triclinic Co2Ni5RuGe2Si6 in P1 | GGA-PBEsol | density of states within about 0.4 eV of the Fermi level 0.367 states/eV per atom | energy of mixing from CoNi3GeSi3 and CoRu3GeSi3 in the R3 structure -22.51 meV/atom
Ba5SrMg4 in P4/mmm | HSEsol | density of states within about 0.4 eV of the Fermi level 0.845 states/eV per atom
monoclinic Mn6N in C2/m | LDA | density of states within about 0.4 eV of the Fermi level 1.183 states/eV per atom
trigonal Ta2NbCN2 in P3m1, substitutional phosphorus on the nitrogen site (next to 6 Ta), 1 out of 8 | MS-PBEl | density of states within about 0.4 eV of the Fermi level 0.417 states/eV per atom
TiV5Sb2 in P-4m2, neutral H interstitial, 32-atom cell | MGGAC | density of states within about 0.4 eV of the Fermi level 0.859 states/eV per atom
orthorhombic CoPdNi10 in Imm2 | r2SCAN+rVV10 | density of states within about 0.4 eV of the Fermi level 1.315 states/eV per atom | spin polarisation near the Fermi level -77.17 % | largest spin moment on one atom 2.062 μB
ZrCu2Ga in Fm-3m, Al substituting for Ga, 1 in 8 | r2SCAN+D3(BJ)-ATM | density of states within about 0.4 eV of the Fermi level 0.283 states/eV per atom
ZrGa2-type TiAl2 | LDA | density of states within about 0.4 eV of the Fermi level 0.490 states/eV per atom
B2 WMo, substitutional vanadium on the tungsten site, 1 out of 16 | GGA-PBEsol | density of states within about 0.4 eV of the Fermi level 0.538 states/eV per atom
CaPdRuGe2 in I-4m2, neutral Ca vacancy, 25-atom cell | GGA-PBEsol | density of states within about 0.4 eV of the Fermi level 0.431 states/eV per atom
beta-MoGe2 in I4/mmm, substitutional hafnium on the molybdenum site, 1 out of 16 | r²SCAN | density of states within about 0.4 eV of the Fermi level 0.262 states/eV per atom
InAu in Pm-3m | HSE06 | density of states within about 0.4 eV of the Fermi level 0.380 states/eV per atom